Simulation summary

With r²SCAN, we obtain for MnTi2Se3S3 (space group Cm) (remark: doubtful: it includes the strain energy of another functional's geometry) a mixing energy relative to Ti2MnSe6 and Ti2MnS6 in the C2/m structure of -8.684 meV/atom.
Calculations on GaCd2AgSe4 (space group Cm) with r²SCAN yield a V/N of 27 Å³/atom.
Calculations on the neutral H_i defect in Pd6Sr2BSi (space group C2/m) (30-atom cell) with BEEF-vdW yield a DOS within ~0.4 eV of E_F of 0.406 states/eV per atom.
Calculations on the (001) surface of PdAg2 (space group I4/mmm) (5.9 Å film) with LDA yield a DOS within ~0.2 eV of E_F of 0.369 states/eV per atom.
Calculations on a (11-20)-oriented surface of Ni2ZrCaSb2 (space group R3m) (6.5 Å film) with LDA (remark: doubtful: the gap is so narrow that the bands may be crossed or inverted) yield a computed lowest direct bandgap of 0.154 eV.
Calculations on the Zr_Sc defect in InSc (space group P4/mmm) (1 in 16) with HSE yield a substitution energy E_sub of 0.3 eV.
Calculations on ordered HfZr1.5Ti0.5In (space group Fmmm) with r²SCAN yield a V/N of 21 Å³/atom.
With r²SCAN, we obtain for Pd5O8 (space group F-43m) a directionally averaged hole effective mass (harmonic mean) of 2.868 m₀, a VRH shear modulus G of 29.82 GPa, a VRH-averaged elastic modulus E of 83.16 GPa, a c11 of 154.1 GPa, a c12 of 119.9 GPa and a c44 of 43.25 GPa.
With GGA-PBEsol, we obtain for a (100)-oriented surface of Ni4Co (space group I4/m) (8.2 Å film) a surface energy of 3.0 J m-2.
With HSE, we obtain for Au3PdNi3La2 (space group Cm) a computed band gap of 0.0 eV.
Calculations on the Bi_Sb defect in CuSbAs2 (space group I-42d) (1 in 8) with GGA-PBEsol yield a DOS within ~0.4 eV of E_F of 0.268 states/eV per atom.
With r²SCAN, we obtain for a (001) film of Hf2Sn (about 14 Å thick) a DOS within ~0.2 eV of E_F of 1.077 states/eV per atom.